gas-phase reaction Ti(tBu)(NMe2)3 → TiH(NMe2)3 + Me2C=CH2 by ωB97M(2)//PBE0-D3(BJ) (remark: not checked against measurements) -> ΔH‡ (298 K), one step 153.1 kJ mol⁻¹
gas-phase reaction Al(CH3)2Cp → Al(CH2)Cp + CH4 by r2SCAN+rVV10//PBE0-D3(BJ) (remark: the same calculation in ωB97M-V missed its lab check on main-group barriers) -> enthalpy of activation at 298 K for a single step 289.0 kJ mol⁻¹
gas-phase reaction AsCl3 + H2O → AsCl2(OH) + HCl by r2SCAN-D4//PBE0-D3(BJ) (remark: not checked against measurements; the barrier from the reactants' complex may be much higher) -> one-step activation enthalpy at 298 K relative to the separated reactants 47.7 kJ mol⁻¹
the gas-phase reaction RuCpEt(CO)2 + SiH4 → RuCpH(CO)2 + SiH3Et by CCSD(T)//ωB97M-V (remark: not checked against measurements; oxidative addition wasn't searched) -> one-step activation enthalpy at 298 K relative to the separated reactants 312.5 kJ mol⁻¹
the gas-phase reaction MoOF4 + HOSiH2OSiH2OH → MoO(OSiH2OSiH2OH)F3 + HF, path: proton relay through the neighboring OH; second reactant: a molecular model of a pair of neighbouring silanols; surface modeled: silica by r2SCAN-D4//ωB97X-D3(BJ) (remark: not checked against measurements; the direct proton transfer may be lower) -> activation enthalpy at 298 K relative to the separated reactants on the singlet surface -19.9 kJ mol⁻¹
gas-phase reaction AlMe2(O2CH) → AlHMe2 + CO2 by ωB97M(2)//PBE0-D3(BJ) (remark: not checked against measurements) -> ΔH‡ (298 K), one step 184.8 kJ mol⁻¹
gas-phase ligand exchange between IrCl₃ and Si₂H₆ to form IrHCl₂ and SiH₃SiH₂Cl by CCSD(T)//ωB97X-D3(BJ) (remark: not checked against measurements; strong spin-orbit coupling is left out; its basis overbinds saddles with such heavy atoms, so the barrier is probably too low) -> ΔH‡ (298 K, triplet path, vs. separated reactants) -98.7 kJ mol⁻¹
gas-phase reaction Ti(NEtMe)4 → TiH(NEtMe)3 + MeN=CHMe by r2SCAN-D4//PBE0-D3(BJ) (remark: not checked against measurements) -> ΔH‡ (298 K), one step 178.7 kJ mol⁻¹
gas-phase ligand exchange Al(CH3CH(CH3)O)(CH3)2 + SiH2Cl2 → Al(CH3CH(CH3)O)(CH3)Cl + SiH2ClCH3 by r2SCAN-D4//ωB97X-D3(BJ) (remark: not checked against measurements) -> activation enthalpy at 298 K relative to the separated reactants on the singlet surface 58.4 kJ mol⁻¹
gas-phase reaction Hf(CH3O)(MeCp)2(CH3) + cyclo[OSiH2OSiH2] → Hf(OSiH2OSiH2CH3)(CH3O)(MeCp)2, second reactant: a molecular model of a siloxane ring of two Si; surface modeled: silica by PBE0-D3(BJ)//ωB97X-D3(BJ) (remark: not checked against measurements) -> activation enthalpy at 298 K relative to the separated reactants on the singlet surface 26.1 kJ mol⁻¹
TiCl₄ + (CH₃)₃CNH₂ → Ti((CH₃)₃CNH)Cl₃ + HCl (protonolysis, gas phase) by PW6B95-D3(BJ)//ωB97X-D3(BJ) (remark: the same calculation in ωB97M-V missed its lab check on activation energies) -> activation enthalpy at 298 K relative to the separated reactants on the singlet surface 52.6 kJ mol⁻¹
the gas-phase reaction ZnCp2 + H2O → ZnCp(OH) + CpH by ωB97M(2)//PBE0-D3(BJ) (remark: not checked against measurements; the barrier from the reactants' complex may be much higher) -> one-step activation enthalpy at 298 K relative to the separated reactants 26.5 kJ mol⁻¹
gas-phase reaction Be(NEtMe)2 → Be(NHMe)(NEtMe) + C2H4 by PBE0-D3(BJ) (remark: not checked against measurements) -> ΔH‡ (298 K), one step 288.9 kJ mol⁻¹, entropy change from reactants to transition state at 298 K and 1 bar, one step 10 J/(mol K)
the gas-phase ligand exchange Co(CH2CHCH2)(CO)3 + SiH2Cl2 → CoCl(CO)3 + SiH2ClCH2CHCH2 by ωB97M-V//ωB97X-D3(BJ) (remark: not checked against measurements; part of the path wasn't followed, so the barrier may be higher) -> activation enthalpy at 298 K relative to the separated reactants on the singlet surface 122.0 kJ mol⁻¹
gas-phase reaction TaHI4 → TaI3 + HI by ωB97M(2)//ωB97M-V (remark: not checked against measurements; the saddle lies below the separated products; the products need a change of spin) -> ΔH‡ (298 K), one step 236.9 kJ mol⁻¹
gas-phase reaction TeH(SH) → Te + H2S by ωB97M(2)//PBE0-D3(BJ) (remark: not checked against measurements; the products need a change of spin) -> ΔH‡ (298 K), one step 139.5 kJ mol⁻¹